formula	case	theory	remark	net per-cycle Al growth at 400 °C [atoms/nm²]	net per-cycle Ni growth at 400 °C [atoms/nm²]
thermal ALD of NiAl on Al-terminated NiAl(100) from Ni(CH2CHCH2)Cp, then Al(N(CH3)2)3, then H2	doses: 10 Pa for 2 s then 100 Pa for 10 s then 100 Pa for 10 s, with 5 s purges	a mean-field microkinetic model on r2SCAN+rVV10//rev-vdW-DF2 (worse than guessing on published processes)	this model missed its lab check; growth from the precursor alone may be false; the precursor already loosens a ligand as it lands; the model has no sink for the precursor's carbon, so any that stays limits growth; growth, with solid C favoured; the co-reactant alone keeps depositing its own metal	1.2	1.1